Calculated properties

According to DFT-PBEsol, WMoZr2O10 (Cm) has a crystal density of 5.434 g/cm3, a mean nearest-neighbour distance of 1.883 angstrom, a lattice constant a of 7.814 angstrom, a b-axis lattice constant of 7.542 angstrom, a cell length c of 7.126 angstrom and a conventional unit cell angle β of 115.1 °.

At the DFT-PBEsol level, CuMgO2 (Amm2) shows a crystal density of 4.624 g/cm3, a mean nearest-neighbour distance of 1.989 angstrom, a lattice constant a of 4.073 angstrom, a b-axis lattice constant of 3.375 angstrom, a cell length c of 6.262 angstrom and an average nearest-neighbor distance around Cu (CN = 4) of 2.022 angstrom.

According to DFT-PBE, V2Ti3Zr3C4N4 (P2/m) has a crystal density of 6.055 g/cm3, a mean nearest-neighbour distance of 2.164 angstrom, a lattice constant a of 5.401 angstrom, a b-axis lattice constant of 3.122 angstrom, a cell length c of 10.30 angstrom and a conventional unit cell angle β of 100.2 °.

According to DFT-PBEsol, Rh2SbSe8 (P-1) has a crystal density of 6.884 g/cm3, a mean nearest-neighbour distance of 2.498 angstrom, a lattice constant a of 6.072 angstrom, a b-axis lattice constant of 6.151 angstrom, a cell length c of 6.213 angstrom and an average nearest-neighbor distance around Rh (CN = 6) of 2.490 angstrom.